DFT results

At the r²SCAN level, rhombohedral rubidium lead iodide in R-3c shows a formation energy of -1.28 eV per atom. According to optB86b-vdW, Cs4CdZnSn2 in C2/m (on the lattice of Rb4CdZnSn2) (remark: doubtful: the gap is so narrow that the bands may be crossed or inverted) has a calculated smallest direct gap of 0.102 eV. According to PET-OMat-S (machine-learned potential), trigonal Sn3Ge12Pb in P3m1 (-0.5% strain applied along the [11-20] axis) has a volume of 27.4 Å³ per atom. At the PBEsol level, RbNbO3 in R3m shows a formation energy of -2.56 eV per atom. According to vdW-DF-cx, rhombohedral lithium hexafluoroniobate in R-3 (remark: doubtful: it relaxed to a cell whose proportions differ from the given one's by over 8%) has an elastic constant C33 of 51.65 GPa, an elastic constant C44 of 19.95 GPa, a Poisson's ratio (Hill average) of 0.145, a longitudinal speed of sound in a polycrystal of 3.398 km/s, a transverse speed of sound in a polycrystal of 2.190 km/s and an elastic Debye temperature of 303.5 K. At the HSE06 level, NpP in Fm-3m shows a calculated band gap of 0.00 eV. At the PET-OMAD-S (machine-learned potential) level, RhAg3Cu4 in P2/m shows a volume of 13.7 Å³ per atom. According to PET-OMat-S (machine-learned potential), trigonal LaTiNi2Ge2 in P-3m1 (+1% (0001) biaxial strain) has an energy relative to the unstrained cell of 2.684 meV/atom and a mean in-plane stress, positive in tension of 2.410 GPa. According to rev-vdW-DF2, trigonal Rh2In2Sn in P-3m1 has a formation energy of -0.37 eV per atom. According to HSE06, triclinic Zn3P2O8 in P-1 (-2.25% [010] uniaxial strain, lateral dimensions fixed) has a mean distance to the nearest neighbour of 1.630 Å, a shortest distance from P to its first shell of neighbours of 1.519 Å and a longest distance from P to its first shell of neighbours of 1.547 Å. According to TM, tetragonal UPtGa5 in P4/mmm (remark: not the ground state; doubtful) has a magnetic moment of 0.19 μB per atom. At the PBEsol+DMFT level, trigonal Cu2FeAlO4 in P-31m shows a calculated band gap of 2.62 eV. According to PBEsol, V3Co2 in C2/c has a lowest optical phonon at the zone centre (negative if imaginary) of 13.57 cm⁻¹. At the r²SCAN level, rhombohedral SnGeSc4Te8 in R3m shows a volume of 33.3 Å³ per atom. According to HSE06, SrO2 in Pnma has a calculated smallest direct gap of 4.860 eV. At the PBEsol level, tetragonal ErIrSi3 in I4mm (-0.8% strain applied along the [001] axis) shows a density of states within about 0.2 eV of the Fermi level of 1.610 states/eV per atom, a spin polarisation near the Fermi level of -84.45 %, a largest spin moment on one atom of 2.472 μB, an energy relative to the unstrained cell of 0.585 meV/atom and a uniaxial stress, positive in tension of -1.324 GPa. At the r²SCAN level, SrSnZr2O6 in R3 (at 4 GPa) (remark: doubtful) shows a hole mass (harmonic mean over directions) of 2.756 m_e. According to LDA, VZrS2Se2 in P-3m1 has a largest spin moment on one atom of 0.873 μB. According to PET-OMat-S+D3(BJ) (machine-learned potential), trigonal Mg2Hg6S5Se3 in P3m1 has a formation energy of -0.47 eV per atom. At the LDA (VWN) level, cubic Pb2FeMoO6 in Fm-3m shows a magnetic moment of 0.40 μB per atom. At the r²SCAN level, GaInAl2N4 in C2/m (+1.5% uniaxial strain along [001], other dimensions held) shows an energy relative to the unstrained cell of 2.635 meV/atom and a uniaxial stress, positive in tension of 5.891 GPa. At the RPA@r²SCAN level, AgRu7 in Fm-3m shows a formation energy of 0.37 eV per atom. At the r²SCAN level, Y3FeIn in Pm-3m shows a bulk modulus of 54 GPa. At the rVV10 level, Ni2MoTe6 in C2/m (remark: not the ground state; doubtful: the cells may differ in a second way, such as a distortion that only some of them made, so their differences needn't come from the stated change) shows a formation energy of -0.06 eV per atom. At the SevenNet-l3i5 (machine-learned potential) level, Ba2SnGeO6 in P4/mmm shows a bulk modulus of 140 GPa. At the HSE06@PBE level, alpha-boron oxide (relaxed from P3121) shows a calculated band gap of 8.53 eV. Experimentally, B2O3 (P3121) has a band gap of 9.0 eV (α, hexagonal). At the PBEsol level, trigonal Co3Pt4Cu5 in P3m1 shows a transverse speed of sound in a polycrystal of 2.400 km/s and an elastic Debye temperature of 343.8 K. At the vdW-DF3-opt1 level, tetragonal Au5NiAs in P4/mmm shows a volume of 17.5 Å³ per atom. According to PET-MAD-S 1.6 (machine-learned potential), rhombohedral Cd5Hg3Se6Te2 in R3m (remark: without LO-TO splitting) has a highest zone-center phonon of 186 cm⁻¹. At the HSE06+D3 level, monoclinic ZrTeSe4 in C2/m (+3% (100) biaxial strain) shows a lattice constant a of 14.06 Å, a lattice constant b of 3.953 Å, a lattice constant c of 6.984 Å, a density of 5.249 g/cm³, a mean distance to the nearest neighbour of 2.732 Å and a shortest distance from Te to its first shell of neighbours of 2.783 Å. At the HSE06 level, trigonal AlSnSb in P-3m1 (constrained to the AlGeSb lattice) shows a calculated band gap of 0.76 eV. According to MACE-MPA-0 (machine-learned potential), Cs3PbSb3 in Cm has a lowest optical phonon at the zone centre (negative if imaginary) of 31.42 cm⁻¹.